{"formula": "gaseous ZnF(NH2)⁻", "case": "doublet, anion of: amidofluorozinc", "xc": "ωB97X-D3(BJ)", "zero-point energy [eV]": 0.686, "lowest harmonic wavenumber [cm-1]": 120, "highest harmonic wavenumber [cm-1]": 3592}
{"formula": "bare amorphous InGaZnO4 substrate", "case": "O atom (bonded to Mo) of intact adsorbed MoO2Cl2, 0.86 nm⁻² coverage", "xc": "r2SCAN ΔSCF on r2SCAN+rVV10 geometries", "remark": "not checked against measurements; one small patch, and a learned potential made the glass; partly dissociated, with a bond stretched by over 18%; at best metastable, as a reacted form is lower; less sure, as electrons probably drifted into a level that the hole pulls down", "core-level O 1s binding-energy shift (relative to O bonded to Mo in gaseous MoO2Cl2) [eV]": -1.13, "final-state (screening) part of the O 1s shift (relative to O bonded to Mo in gaseous MoO2Cl2) [eV]": -1.51}
{"formula": "diffusion of Fe along the Σ9 (221)[1-10] symmetric tilt grain boundary of fcc Cu", "xc": "DFT-r2SCAN", "remark": "this method missed its lab check", "activation energy including any defect formation (along [1-10]) [eV]": 1.06, "activation energy including any defect formation (along [11-4]) [eV]": 1.08, "activation energy in the easiest direction minus the bulk's [eV]": -0.88, "activation energy in the easiest direction minus the bulk's, plus the segregation energy [eV]": -0.92}
{"formula": "monoclinic HfO2", "case": "carbon on the oxygen site, charge state -2, 4-fold coordinated O site, C1 symmetry", "xc": "DFT-r2SCAN", "mean distance from C to 4 Hf neighbours (for the defect's C) [Å]": 2.117, "net spin moment [μB]": 0}
{"formula": "zinc-blende ZnS(110), with one H2S for each top Zn, a third of them split into SH and H", "case": "surface S atom (bonded to 3 Zn; accepting an H bond from S; 1.9 Å below the surface's top heavy atom; one of 4 alike)", "xc": "PBEsol ΔSCF on r2SCAN+rVV10 geometries", "remark": "its lab check passed, but had no case like this; the surface is metastable, as it has a lower form", "core-level S 2p3/2 binding energy (from the vacuum level, calibrated to one measured line) [eV]": 166.24, "core-level S 2p3/2 binding-energy shift (relative to the substrate's own line) [eV]": -0.24}
{"formula": "gaseous MoCpCl(CO)2⁻", "case": "anion of: dicarbonylchloro(cyclopentadienyl)molybdenum", "xc": "ωB97M-V//ωB97X-D3(BJ)", "ground-state spin multiplicity": 2}
{"formula": "single In atom on freestanding pristine monolayer 1T-PtSe2", "xc": "rev-vdW-DF2 on r2SCAN+rVV10 geometries", "remark": "not checked against measurements; a trap on the path costs more to leave", "barrier to pass through the sheet from where it lands [eV]": 2.00}
{"formula": "free-standing monolayer 1H-WS2 with two S vacancies, one in each face and as close as they can be", "case": "in a periodic sheet of 79 atoms", "xc": "HSE06-D3(BJ) on r2SCAN+rVV10 geometries", "theoretical gap between the filled and empty levels at Γ [eV]": 1.82}
{"formula": "(Li, Ta)-codoped w-AlN with Li on 12.5% and Ta on 12.5% of cation sites", "case": "unstressed, disorder represented by a single Al36Li6Ta6N48 quasirandom cell", "xc": "DFT-HSE06", "remark": "the same calculation in r2SCAN+rVV10 missed its lab check", "electromechanical coupling kt² [%]": 10.2}
{"formula": "clean Si(001)-(2×1) surface", "case": "reaction H2O(g) → OH* + H* (dissociative adsorption; OH goes to the Si atom and H to the Ge atom) at the two atoms of one dimer (bare Si and bare Ge), surface cell area 2.36 nm²", "xc": "r2SCAN+rVV10", "remark": "this method missed its lab check on barriers", "activation barrier (from the adsorbed state) [eV]": 0.53, "transition-state energy (relative to the separated reactants) [eV]": -0.42, "reverse barrier [eV]": 1.87}
{"formula": "Si3N4 on polar-face Al0.25Ga0.75N", "case": "Si atom (bonded to 1 H at 1.48 Å and 3 N at 1.65 to 1.78 Å; bonded to the added H; 2.1 Å into the amorphous Si3N4 from the interface at the metal face (0001) of Al0.25Ga0.75N) at interstitial H (charge -1; 0.9 Å into the amorphous Si3N4 from the interface at the metal face (0001) of Al0.25Ga0.75N) in a stack", "xc": "r2SCAN ΔSCF on HSE06 geometries", "remark": "atoms' shifts narrowly missed their lab check; one small model of the interface; a bond of the stack has broken; the frozen core made Si's shifts 12% too large in test molecules", "core-level Si 2p binding-energy shift (relative to the same atom without the defect) [eV]": -0.41}
{"formula": "amorphous In-Ga-Zn-O (In:Ga:Zn = 1:3:2)", "case": "In atom (bonded to 6 O at 2.11 to 2.41 Å), non-defective cell, melt-quench realization 5", "xc": "HSE06 on r2SCAN geometries", "remark": "such values missed their lab check, which had only other elements; a learned potential made the glass", "quadrupole coupling C_Q of ¹¹⁵In [MHz]": 225}